First-principles data

Calculations on an unsaturated bond on a Ga atom bonded to three As atoms, close to the interface of HfO2 on GaAs(110) (0.9 Å into the GaAs from interface 2, the lower (110) face of GaAs against HfO2) with HSE06 (remark: one site in one model; this method failed its lab check on Si and SiC) yield a (+1/0) charge transition level above the VBM of GaAs of 1.12 eV, an Ec − E(+1/0), GaAs of 0.13 eV, a trap energy ET − EV for the +1/0 transition, with respect to the a-HfO2 valence band of 4.23 eV, a depth of the (+1/0) defect level below the conduction band edge of amorphous HfO2 of 1.33 eV, a (0/-1) charge transition level above the VBM of GaAs of 1.14 eV and an Ec − E(0/-1), GaAs of 0.11 eV.